Calculated properties

According to r²SCAN, SiTcW [Pnma, No. 62] has a G of 73.7 GPa and an elastic modulus (E) of 203 GPa.
At the r²SCAN level, pyrochlore Nb₂O₇Y₂ shows a G of 90 GPa and an elastic modulus (E) of 234 GPa.
At the r2SCAN+rVV10 level, AcBi₂Na₃Se₆ [C2/m, No. 12] shows a G of 22 GPa and an elastic modulus (E) of 56 GPa.
According to r2SCAN+U+rVV10, Mn3Si4O12 [P-1] has a G of 37.7 GPa and an elastic modulus (E) of 97.2 GPa.